Computed values

SCAN predicts that tetragonal intermetallic Mn3WV8 [No. 115] (remark: doubtful: it includes the strain energy of another functional's geometry) has an alloy formation enthalpy from the Fd-3m parent compounds WV2 and MnV2 of 14.75 meV per atom.
WC predicts that tetragonal intermetallic MnWV4 [No. 119] (remark: doubtful: it includes the strain energy of another functional's geometry) has an alloy formation enthalpy from the Fd-3m parent compounds WV2 and MnV2 of 41.86 meV per atom.